According to rev-vdW-DF2, an ordered monolayer of the sulfonic acid C18H38O3S (R-SO3H → RSO3* + ½ H2, R = octadecyl) on pristine (110) facet of Mo (4.09 × 10¹⁴ molecules/cm², 2 per cell) (remark: this kind of calculation missed its lab check) has a monolayer thickness (top atom of the uncoated surface to top atom of the molecules, excluding H) of 19.5 angstrom.
According to rev-vdW-DF2, an ordered monolayer of the aminosilane C16H34F3NSi (O-H* + R-SiMe2(NMe2) → O-SiMe2R* + HNMe2, R = 12,12,12-trifluorododecyl) on α-quartz SiO2(0001) with 9.7 geminal silanols per nm² (2.44 molecules per nm², 2 per cell) (remark: this kind of calculation missed its lab check) has a monolayer thickness (top atom of the uncoated surface to top atom of the molecules, excluding H) of 11.3 angstrom.
According to rev-vdW-DF2, an ordered monolayer of the phosphonic acid C12H11O3P (R-PO(OH)2 → RPO3H* + ½ H2, R = biphenyl-4-yl) on bare Ru(0001) (3.17 molecules per nm², 1 per cell) (remark: this kind of calculation missed its lab check) has a monolayer thickness (top atom of the uncoated surface to top atom of the molecules, excluding H) of 9.7 angstrom.
At the rev-vdW-DF2 level, an ordered monolayer of the thiol C6H5F9S (R-SH → RS* + ½ H2, R = 1H,1H,2H,2H-perfluorohexyl) on pristine (111) facet of Cu (3.64 × 10¹⁴ molecules/cm², 2 per cell) (remark: this kind of calculation missed its lab check; without the metal adatoms that real thiolates bind) shows a monolayer thickness (top atom of the uncoated surface to top atom of the molecules, excluding H) of 9.2 angstrom.
At the rev-vdW-DF2 level, an ordered monolayer of the amine C6H7N (R-NH2 → RNH2*, R = phenyl) on TiO2 (anatase, (101) surface, no adsorbates) (5.17 × 10¹⁴ molecules/cm², 2 per cell) (remark: this kind of calculation missed its lab check) shows a monolayer thickness (top atom of the uncoated surface to top atom of the molecules, excluding H) of 5.1 angstrom.
According to rev-vdW-DF2, an ordered monolayer of the thiol C12H23F3S (R-SH → RS* + ½ H2, R = 12,12,12-trifluorododecyl) on pristine (0001) facet of Co (4.76 × 10¹⁴ molecules/cm², 1 per cell) (remark: this kind of calculation missed its lab check) has a monolayer thickness (top atom of the uncoated surface to top atom of the molecules, excluding H) of 15.9 angstrom.
According to rev-vdW-DF2, an ordered monolayer of the carboxylic acid C7H6O2 (R-COOH → RCOO* + H*, R = phenyl, H* on a surface anion) on bare monoclinic HfO2(001) (2.53 molecules per nm², 2 per cell) (remark: this kind of calculation missed its lab check; includes a rearrangement of the surface) has a monolayer thickness (top atom of the uncoated surface to top atom of the molecules, excluding H) of 5.0 angstrom.
At the rev-vdW-DF2 level, an ordered monolayer of the thiol C4H10S (R-SH → RS* + ½ H2, R = butyl) on pristine (111) facet of Ag (4.63 × 10¹⁴ molecules/cm², 1 per cell) (remark: this kind of calculation missed its lab check; without the metal adatoms that real thiolates bind) shows a monolayer thickness (top atom of the uncoated surface to top atom of the molecules, excluding H) of 5.9 angstrom.
According to rev-vdW-DF2, an ordered monolayer of the silanetriol C18H40O3Si (O-H* + R-Si(OH)3 → O-Si(OH)2R* + H2O, R = octadecyl) on hydroxylated α-Al2O3(0001), with 15.3 bridging OH per nm² (5.11 molecules per nm², 1 per cell) (remark: this kind of calculation missed its lab check; the silanes aren't cross-linked) has a monolayer thickness (top atom of the uncoated surface to top atom of the molecules, excluding H) of 22.6 angstrom.
According to rev-vdW-DF2, an ordered monolayer of the thiol C4H10S (R-SH → RS* + H*, R = butyl, H* on a surface anion) on bare monoclinic WO3(001) (3.69 molecules per nm², 2 per cell) (remark: this kind of calculation missed its lab check; protons moved, so the layer isn't quite the equation's product) has a monolayer thickness (top atom of the uncoated surface to top atom of the molecules, excluding H) of 4.5 angstrom.